Calculated properties

According to r2SCAN, amorphous Ni-Hf (22 at.% Hf, balance Ni) (remark: a learned potential made the glass; some cells are partly ordered) has a harmonic heat capacity (500 K) of 0.286 J/(g K) and a harmonic heat capacity (600 K) of 0.288 J/(g K).
According to r2SCAN+rVV10, amorphous Ge38Se40Te22 (remark: a learned potential made the glass) has a harmonic heat capacity (500 K) of 0.281 J/(g K) and a harmonic heat capacity (600 K) of 0.282 J/(g K).
According to r2SCAN, amorphous Co-Si-Nb (15 at.% Si and 10 at.% Nb, balance Co) (remark: a learned potential made the glass; some cells are partly ordered) has a harmonic heat capacity (100 K) of 0.227 J/(g K), a harmonic heat capacity (150 K) of 0.309 J/(g K), a harmonic heat capacity (200 K) of 0.353 J/(g K), a harmonic heat capacity (250 K) of 0.378 J/(g K), a harmonic heat capacity (300 K) of 0.393 J/(g K) and a harmonic heat capacity (400 K) of 0.409 J/(g K).
According to r2SCAN+rVV10, amorphous ZrLaON (31.8 at.% Zr, 7 at.% La, 35.5 at.% O and 25.7 at.% N) (remark: a learned potential made the glass) has a harmonic heat capacity (100 K) of 0.167 J/(g K), a harmonic heat capacity (150 K) of 0.254 J/(g K), a harmonic heat capacity (200 K) of 0.320 J/(g K), a harmonic heat capacity (250 K) of 0.368 J/(g K), a harmonic heat capacity (300 K) of 0.402 J/(g K) and a harmonic heat capacity (400 K) of 0.445 J/(g K).
According to r2SCAN+rVV10, amorphous silicon phosphorus aluminum oxide (P/(Si+P+Al) = 0.23, Al/(Si+P+Al) = 0.22) (remark: a learned potential made the glass) has a harmonic heat capacity (100 K) of 0.266 J/(g K), a harmonic heat capacity (150 K) of 0.415 J/(g K), a harmonic heat capacity (200 K) of 0.542 J/(g K), a harmonic heat capacity (250 K) of 0.649 J/(g K), a harmonic heat capacity (300 K) of 0.739 J/(g K) and a harmonic heat capacity (400 K) of 0.875 J/(g K).
According to r2SCAN+rVV10, amorphous SiCaON (34.1 at.% Si, 3.4 at.% Ca, 44.4 at.% O and 18.1 at.% N) (remark: a learned potential made the glass) has a harmonic heat capacity (500 K) of 0.951 J/(g K) and a harmonic heat capacity (600 K) of 1.02 J/(g K).
At the r2SCAN+rVV10 level, amorphous IZO (Zn:In = 64:36) (remark: a learned potential made the glass) shows a harmonic heat capacity (100 K) of 0.205 J/(g K), a harmonic heat capacity (150 K) of 0.290 J/(g K), a harmonic heat capacity (200 K) of 0.353 J/(g K), a harmonic heat capacity (250 K) of 0.398 J/(g K), a harmonic heat capacity (300 K) of 0.430 J/(g K) and a harmonic heat capacity (400 K) of 0.468 J/(g K).
At the r2SCAN+rVV10 level, amorphous Se-Ge (45 at.% Ge, balance Se) (remark: a learned potential made the glass) shows a harmonic heat capacity (500 K) of 0.322 J/(g K) and a harmonic heat capacity (600 K) of 0.323 J/(g K).